* Na3Sc3TiS8 (R-3m): r2SCAN magnitude of the Sc quadrupole coupling constant 2.34 MHz, highest-frequency Sc NQR line 0.488 MHz, V$_{zz}$ at the Ti nucleus -0.071 ×10²¹ V/m², Ti-site field-gradient asymmetry parameter 0.00, magnitude of the Ti quadrupole coupling constant 0.423 MHz, highest-frequency Ti NQR line 0.091 MHz
* K$_{2}$ZnCr$_{2}$O$_{8}$·2H$_{2}$O (C2/c): r2SCAN modulus of rigidity 18.9 GPa, tensile modulus 48.4 GPa, Poisson ratio 0.28, mass per unit volume 2.96 g/cm^3, bulk modulus B 31.4 GPa, universal anisotropic index 1.2